| Crystal | Case | Functional | Remark | Result |
|---|---|---|---|---|
| pre-reactive complex for the oxidative addition reaction RhCl3 + NH3 → RhH(NH2)Cl3 in the gas phase | singlet spin state | r²SCAN-D4//ωB97X-D3(BJ) | not checked against measurements; a ground state's spin is unsure | 298 K enthalpy referenced to the isolated reactants -139.3 kJ/mol |
| atomic F adsorbed on bare anatase TiO2(101) | θ = 0.86 nm⁻² | rev-vdW-DF2//r²SCAN+rVV10 | not checked against measurements | E_slab+ads − E_slab − E_ads,free -2.05 eV; E_ads (vs. ½ F2) -0.87 eV |
| Si52N56H16 model of Si-rich a-SiN:H with 13% hydrogen content | reaction Si-H + HF → Si-F + H2 of one molecule with one Si-H bond, at one 1.49 Å bond picked for a low transition state, with the attacked Si bonded to 1 H, 2 N and 1 Si, and the leaving H to 1 Si, before the molecule comes | r²SCAN+rVV10 | the glass is a bond-switching model | Bader charge on the attacked Si atom 2.19 e; leaving H Bader charge -0.65 e |
| the reaction Rh(acac)2* → Rh(CH3C(O)CC(CH3)O)(acac)* + H* on Al/Rh-terminated RhAl(110) | acac: acetylacetonate | harmonic transition-state theory on rev-vdW-DF2 | this method missed its lab check on barriers; the barrier may be far too high, as the path may not begin at the reactant's lowest pose | log10(kf/s⁻¹) at 200 °C 5.8; log10(kf/s⁻¹) at 300 °C 7.4; log10(kf/s⁻¹) at 400 °C 8.5; log10 of the site-normalized backward rate constant in s⁻¹ at unit coverages, 300 °C 2.3 |
| reaction HCl* → Cl* + H* on Si/Ti-terminated C54-TiSi2(131) (axes a < b < c) | - | harmonic transition-state theory on RPBE//rev-vdW-DF2 | probably too high; no saddle, as the path falls straight to the products; a reactant or product has no intact minimum | log10 of the site-normalized backward rate constant in s⁻¹ at unit coverages, 300 °C 1.2 |
| pre-reactive complex for the silylation reaction AlCl3 + Si2H6 → Al(SiH3)Cl2 + SiH3Cl in the gas phase | singlet spin state | PW6B95-D3(BJ)//ωB97X-D3(BJ) | not checked against measurements | 298 K enthalpy referenced to the isolated reactants -37.1 kJ/mol |
| gaseous W(NH2)2⁻ | anion of: diamidotungsten | ωB97M-V//ωB97X-D3(BJ) | - | ground-state 2S + 1 value 4 |
| O loss from AlOF2⁺ to give AlF2⁺ in the gas phase | - | ωB97M-V//ωB97X-D3(BJ) | not checked against measurements | reaction energy for dissociation at 0 K 1.17 eV |
| appearance of F⁺ from gaseous NbF3Cl2 under electron impact (co-products: NbF2Cl2 + 2 e⁻) | - | ωB97M-V//ωB97X-D3(BJ) | not checked against measurements | reaction threshold energy from thermochemistry at 0 K 22.20 eV |
| gas-phase ion-pair formation e⁻ + InCl3(NCMe) → InCl2(NCMe)⁺ + Cl⁻ + e⁻ | NCMe: acetonitrile | ωB97M-V//ωB97X-D3(BJ) | not checked against measurements | reaction threshold energy from thermochemistry at 0 K 7.05 eV |
| Ru(0001), with a full layer of H in fcc hollows | C atom (bonded to H and 2 N; C-N 1.33 to 1.35 Å) of intact adsorbed 1,2,4-triazole, coverage 0.99 per nm² | PBEsol ΔSCF on r²SCAN+rVV10 geometries | its lab check passed, but had no case like this | C 1s core-level binding energy relative to EF (calibrated against one experimental peak) 285.92 eV |
| first intermediate in the aqueous cleavage of the Ge-Ge bond of Ge(OH)3-GeH3 (a cluster model of germanium) by HF | 3 further explicit waters, etchant at 1 mol/L, associative path; at this point: adduct | B3LYP-D4/C-PCM | - | Ge–Ge distance to the leaving group 2.437 Å; Ge-F bond length (entering group) 1.964 Å; ∠(new bond, bond to LG) 89 degrees |